r²SCAN gives RuIr5 (C2/m) a minimum first-shell distance around Ru of 2.705 Å and a maximum distance from Ru to its first-shell neighbors of 2.717 Å.

PBEsol predicts that Sr2ZrRuO6 (C2/m) has a minimum first-shell distance around Ru of 1.973 Å and a maximum distance from Ru to its first-shell neighbors of 1.974 Å.

PBE gives Sr6Ru2ZnO12 (C2/m) a minimum first-shell distance around Ru of 1.901 Å and a maximum distance from Ru to its first-shell neighbors of 2.063 Å.

r²SCAN gives Ru4PdNi3Si4 (Pm) a minimum first-shell distance around Ru of 2.321 Å and a maximum distance from Ru to its first-shell neighbors of 2.938 Å.

r²SCAN predicts that W3Ru (P2/m) has a minimum first-shell distance around Ru of 2.705 Å and a maximum distance from Ru to its first-shell neighbors of 2.746 Å.

PBE gives RuRh (C2/m) a minimum first-shell distance around Ru of 2.674 Å and a maximum distance from Ru to its first-shell neighbors of 2.725 Å.

PBE predicts that RuPtNi2Al8 (C2) has a minimum first-shell distance around Ru of 2.523 Å and a maximum distance from Ru to its first-shell neighbors of 2.610 Å.

PBE predicts that Ta3W2Ru5 (P2/m) has a minimum first-shell distance around Ru of 2.630 Å and a maximum distance from Ru to its first-shell neighbors of 3.148 Å.